Simulation summary

Task: estimate the hybrid DFT (HSE06) result for BaYCuTe3 [Cmcm, orthorhombic].
Answer: ΔEf -1.50 eV atom⁻¹

Task: estimate the DFT (PBE) result for Li3OBr antiperovskite.
Answer: ΔEf -1.70 eV atom⁻¹